{"compound": "Mo((CH3)3CN)N adsorbed on Mo/N-terminated β-Mo2N(001)", "method": "optB88-vdW//rev-vdW-DF2", "remark": "the same calculation in rev-vdW-DF2 missed its lab check; the program warned about an electronic state", "formation energy (reference phases: Mo(s), CH4(g), NH3(g), H2(g)) [eV]": 2.01}
{"compound": "CH2C/Cu(111) adsorption system", "method": "r2SCAN+rVV10//rev-vdW-DF2", "remark": "the same calculation in rev-vdW-DF2 missed its lab check", "E_f (vs. CH4(g), H2(g)) [eV]": 3.45}